DFT results

## Co diffusion along the (21-31) twin boundary in hcp Ru
r2SCAN results
remark: this method missed its lab check
migration barrier of the pair of substitutional Co and a vacancy on Ru sites (along [-12-1-3]): 1.51 eV
migration barrier of the pair of substitutional Co and a vacancy on Ru sites (in the plane, perpendicular to [-12-1-3]): 1.96 eV
migration barrier of the Co interstitial or interstitialcy (along [-12-1-3]): 1.38 eV
migration barrier of the Co interstitial or interstitialcy (in the plane, perpendicular to [-12-1-3]): 1.97 eV